Compound & Case & Theory & ¹¹⁵In nuclear quadrupole coupling constant [MHz] & η$_Q$ & Integrated spin magnetization in the atom's Voronoi volume [electrons] & s-orbital spin population in the atom's PAW sphere [electrons] & p contribution to the site's PAW-sphere spin magnetisation [electrons] \\
\hline
bixbyite In$_2$O$_3$ & Mo atom occupying an In lattice site, charge +2, spin 1/2, on the In site with 6 O at a mean 2.19 Å, about C2 symmetry, nucleus: In with 6 O at 2.14 to 2.42 Å, 3.43 Å from the atom with the most spin, mean of 2 alike & HSE06 & 217 & 0.39 & 0.003 & 0.002 & 0.001 \\